Calculated properties

crystal & space group & system & functional & remark & result \\
\hline
NiPS(1 0 0) & Pca2_1 & 10.9 Å film & BEEF-vdW & - & DOS within ~0.2 eV of EF 0.478 states/eV per atom \\
Fe5Pt2PdNi2 & Pmmm & - & HSE06 & doubtful: the cells may be in different spin or electronic states, so their differences needn't come from the stated change & DOS within ~0.2 eV of EF 0.367 states/eV per atom; spin polarisation of the electronic states near the Fermi level -45.88 %; maximum local spin moment 3.431 μ_B \\
W2Mo5 & I4/mmm & - & r2SCAN & doubtful & DOS within ~0.2 eV of EF 0.477 states/eV per atom \\
HfNbMn2(1 1 0) & Fm-3m & 4.3 Å film & r2SCAN & - & DOS within ~0.2 eV of EF 0.854 states/eV per atom; spin polarisation of the electronic states near the Fermi level -14.49 %; maximum local spin moment 2.760 μ_B \\
Pt2Pd3Zn2 & - & film, in (100) orientation,, about 13 Å thick (on the ordered crystal's own axes) & vdW-DF-cx & doubtful: the average over energy may be far from the value at the Fermi level itself, and can even change the other way & DOS within ~0.2 eV of EF 0.779 states/eV per atom \\
Hf3NbAl2(10-10) & P-3m1 & 8.3 Å film & r2SCAN & - & DOS within ~0.2 eV of EF 0.851 states/eV per atom \\
Hf4NbN4 & I4/m & - & r2SCAN & - & DOS within ~0.2 eV of EF 0.298 states/eV per atom \\
Ti5Rh4Pd(1 0 1) & P4/mmm & 11.5 Å film & SOGGA & - & DOS within ~0.2 eV of EF 0.977 states/eV per atom \\
Sc4Ag2ZnGa(11-20) & R-3m & 9.5 Å film & HSE06 & - & DOS within ~0.2 eV of EF 0.633 states/eV per atom \\
BaSn2Ge2(1 0 0) & I4/mmm & 7.4 Å film & r2SCAN & doubtful & DOS within ~0.2 eV of EF 0.487 states/eV per atom \\
CaSc4Ni5 & P4/mmm & (110) surface, 9.0 Å film & PBEsol & - & DOS within ~0.2 eV of EF 0.656 states/eV per atom \\
ScNb2B4 & Immm & - & HISS & - & DOS within ~0.2 eV of EF 0.168 states/eV per atom \\